Calculated properties

Compound, Symmetry, System, Method, Remark, Result
amorphous 1:3:2 indium-gallium-zinc oxide, -, "O atom (bonded to 1 In and 2 Ga; 3.51 Å from the defect) at interstitial H (charge +1; as a hydroxyl; nearest metals Ga at 2.5 Å, In at 2.6 Å, Zn at 2.7 Å, Ga at 2.9 Å and Ga at 3.3 Å)", r2SCAN, such values missed their lab check; a learned potential made the glass, C_Q(¹⁷O) 5.55 MHz; electric field gradient asymmetry parameter 0.14
InGaZnO₄ quenched into the amorphous state at 270 K ps⁻¹, -, "O atom (bonded to 3 In and 1 Zn; 3.88 Å from the defect) at interstitial H (charge +1; as a hydroxyl; nearest metals Zn at 2.3 Å, In at 2.6 Å, Ga at 2.6 Å, Zn at 2.7 Å and In at 3.0 Å)", LAK on r2SCAN geometries, such values missed their lab check; a learned potential made the glass, C_Q(¹⁷O) 3.01 MHz
InMe3 adsorbed on amorphous SiO2 with 4.1 Si-CH3 per nm², -, "coverage 0.69 per nm², intact", r2SCAN+rVV10, "not checked against measurements; one small patch, and a learned potential made the glass; at best metastable, as a reacted form is lower in r2SCAN+rVV10", "adsorption energy, defined as E(adsorbate/surface) − E(surface) − E(free adsorbate) -0.70 eV"
the reaction Mo(NH2)(CO)* → Mo(CO)* + NH2* on Mo/N-terminated β-Mo2N(001), -, -, rev-vdW-DF2, this method puts whole depositions too far uphill, reaction energy for separately adsorbed reactants and products 0.74 eV
a-HfO₂ (6.7 OH/nm²), -, "reaction O-H* + Hf(MeCp)2Me(OMe) → O-Hf(MeCp)2(OMe)* + CH4 (Hf(MeCp)2Me(OMe) = methoxo(methyl)bis(methylcyclopentadienyl)hafnium) at a full inhibitor layer of acetylacetone (enol) (bound by Hacac + OH* → C5H7O2* + H2O; 3.3 per nm²), less one molecule per cell,, 1.19 nm² cell", rev-vdW-DF2//r2SCAN+rVV10, not checked against measurements; one patch of a glass that a learned potential made; the separated products may be too high, reaction energy between isolated reactants and isolated products -0.97 eV
gaseous PI2, -, -, PBE0-D3(BJ), -, "dipole moment of the molecule, μ 0.02 D; energy of the highest occupied molecular orbital -6.47 eV; calculated HOMO/LUMO gap, ΔE_H-L 3.00 eV; zero-point vibrational energy 4.8 kJ/mol; molar entropy under standard conditions of pressure, 298 K 325 J/(mol K); harmonic frequency of the mode with the highest IR intensity 362 cm-1"
the gas-phase ion-pair formation e⁻ + Mg(OAc)2 → Mg(OAc)⁺ + OAc⁻ + e⁻, -, -, r2SCAN-D4//ωB97X-D3(BJ), not checked against measurements, minimum energy thermochemically required for the reaction at 0 K 9.09 eV
Ca3Ag8, Im-3m, r2SCAN structure, HSE06 + Boltzmann transport with a constant mean free path, the same calculation in r2SCAN missed its lab check, ordinary low-field Hall coefficient R_H at 295 K (negative for electrons) -3.54 ×10⁻¹⁰ m³/C
"free-standing TiO₂ in the rutile structure (P42/mnm, (001) slab, thickness = 10 cation layers)", -, "2×2 cell, with 8 H2O taken up on each face per 84 Å² cell", r2SCAN+rVV10, not checked against measurements, surface stress f along the 9.17 Å cell axis (f > 0 for tension) -1.27 N/m; surface stress in the in-plane direction orthogonal to the 9.17 Å edge of the surface cell (positive values tensile) -1.49 N/m; absolute value of the shear surface stress τ_xy with x parallel to the 9.17 Å lattice vector 0.03 N/m
Bi monomer on Mo(110), -, -, r2SCAN+rVV10, this method missed its lab check on metal adatoms, "E_ad, free-atom reference (negative for exothermic adsorption) -4.393 eV"
gaseous InF3(CO), -, name: carbonyltrifluoroindium, B2GP-PLYP-D3(BJ)//ωB97X-D3(BJ), not checked against measurements; the ion is at best metastable, adiabatic electron affinity (EA_a) 1.95 eV; VDE of the anion 3.10 eV
La dopant on the Hf site at the 180° (010) domain wall in orthorhombic Pca2_1 Hf₀.₅Zr₀.₅O₂, -, "with the tetragonal pattern kept and the polar layers in register, cations ordered in planes that alternate along c, at +1% biaxial strain across the polar axis, charge -1, defect at (0, 0, 0) of the non-polar parent's cell, one defect per 53 Å² of wall, wall moving with oxygen staying in its cation tetrahedron", LDA on r2SCAN+rVV10 geometries, not checked against measurements, E_b of the pristine domain wall (same wall area) 0.138 eV
periodic bulk crystal of MgCl₂, R-3m, etch reaction MgCl2(s) + pyridine(g) → MgCl2(py)(g) (py = pyridine), r2SCAN+rVV10, -, overall energy of reaction per atom etched 1.18 eV
C, Fd-3m, "Al on C's site, charge +1, spin 1, about C3v symmetry, nucleus: C with 4 C at 1.49 to 1.56 Å, 1.49 Å from the atom with the most spin, mean of 3 alike", PBEsol on HSE06 geometries, probably depends on the cell's size, ¹³C Fermi contact term a -2.57 MHz; anisotropic ¹³C HFC A_aniso (A∥ = A_iso + 2A_aniso) 1.07 MHz; spin density integrated over the atom's Voronoi cell 0.015 electrons
amorphous In-Ga-O with In:Ga = 1:5, -, "Ga atom (bonded to 4 O; to 5 O without the defect; 2.69 Å from the defect) at interstitial H (charge -1; as a hydroxyl; nearest metals Ga at 2.4 Å, Ga at 2.7 Å, In at 2.7 Å, Ga at 2.9 Å and Ga at 3.6 Å)", HSE06 on r2SCAN geometries, "such values missed their lab check; a learned potential made the glass; metals trap two of the electrons, and in HSE06 such forms are almost never as stable as charge +1; includes a lasting rearrangement of the glass", quadrupole interaction constant C_Q of the ⁷¹Ga nucleus -24.3 MHz
diamond cubic Si, Fd-3m, "Ge on Si's site next to Se on Si's site, charge 0, atom: Ge with 3 Si at 2.36 to 2.37 Å and 1 Se at 2.68 Å, part of the defect", PBEsol ΔSCF on r2SCAN geometries, "such values missed their lab check; one k-point can split like atoms by about 0.3 eV; less sure, as charge may have moved towards the hole", Ge 2p core-level shift with respect to Ge_Si in the 0 charge state -0.06 eV
reaction AlH(N(CH3)2)* → Al(N(CH3)2)* + H* on Al-terminated Al3Ti(110), -, -, harmonic transition-state theory on RPBE//rev-vdW-DF2, -, "lg(k_fwd/s⁻¹) at 200 °C 4.6; lg(k_fwd/s⁻¹) at 300 °C 6.0; lg(k_fwd/s⁻¹) at 400 °C 7.1; 300 °C reverse rate constant per site at unit coverages, log10(k/s⁻¹) 11.2"
"Ge(100)-(2×1):H,OH (one of each per dimer, OH at the same end of every dimer in a row)", -, "band of the antisymmetric deformation of CH3 bonded to N (12 modes per cell) at the reacting site after the step O-H* + Hf(NMe2)4 → O-Hf(NMe2)3* + HNMe2, 1.3 nm² cell", rev-vdW-DF2, not checked against measurements; the product may have lower forms, IR band intensity per simulation cell (electric field along the surface normal) 18 km/mol
hafnium-doped wurtzite Al₀.₇₅Sc₀.₂₅N (6.25% of the cation sites) with 2.08% compensating cation vacancies, -, "(0001) film at -2% biaxial strain, one quasi-random Al32Sc12Hf3N48 cell", r2SCAN+rVV10, not checked against measurements, "static k value perpendicular to the c-axis at fixed strain 9.28; static dielectric constant parallel to c at constant strain, ε_∥^S 13.65"
TiO₂ in the rutile structure, -, "(101) film clamped to the lattice of SnO2, space group Pc, the ideal rutile cell's axes", LDA, "the same calculation in r2SCAN+rVV10 missed its lab check; the cell is polar, so this may be a frozen ferroelectric's response; r2SCAN+rVV10 missed a lab check of how strain shifts anatase's soft mode; undoped rutile TiO2 comes out much too soft", soft phonon frequency for polarization along a 128 cm-1; ω_soft (E ∥ b) 206 cm-1; soft-mode frequency along the c axis 128 cm-1; relative contribution of the soft mode to the lattice dielectric constant along a 0.77; relative contribution of the soft mode to the lattice dielectric constant along b 0.90; ratio of the soft-mode dielectric strength to the ionic permittivity along c 0.78
an isolated pair of neutral He and In atoms, -, "lowest electronic state found, spin-unrestricted", scalar-relativistic Hartree-Fock, unlike r2SCAN's, net number of unpaired spins at a separation of 0.7 Å 3; net number of unpaired spins at a separation of 0.8 Å 3
"NH/TiN(111) (1 ML, bulk-continuation N sites)", -, "C atom (in C3H9Si; bonded to 3 H and Si; one of 3 alike) of the adsorbed product of the step N-H* + SiMe3(NMe2) → N-SiMe3* + HNMe2, coverage 1.08 per nm²", r2SCAN ΔSCF on r2SCAN+rVV10 geometries, "its lab check passed, but had no case like this; an idealized termination; the product may have lower forms; the hole is probably overscreened in this small cell", "C 1s BE (vs. E_F, one-point calibration to experiment) 285.06 eV"
clean (110) surface of tungsten, -, "reaction [S]* + Hf(NMe2)4 → NMe2* + [S]Hf(NMe2)3* (Hf(NMe2)4 = tetrakis(dimethylamido)hafnium) at a full inhibitor layer of butanethiol (bound by BuSH → C4H9* + S* + ½ H2; 2.7 per nm²), 1.48 nm² cell", optB88-vdW//r2SCAN+rVV10, not checked against measurements, "reaction energy to the adsorbed products, relative to the separated reactants -0.29 eV"
amorphous In-Ga-O with In:Ga = 1:1, -, "In atom (bonded to 5 O; 2.97 Å from the defect) at interstitial H (charge -1; as a hydroxyl; nearest metals In at 2.7 Å, In at 2.7 Å, Ga at 2.9 Å, In at 3.0 Å and In at 3.0 Å)", HSE06 on r2SCAN geometries, "such values missed their lab check, which had only other elements; a learned potential made the glass; metals trap two of the electrons, and in HSE06 such forms are almost never as stable as charge +1", ¹¹⁵In NMR quadrupolar coupling parameter C_Q 302 MHz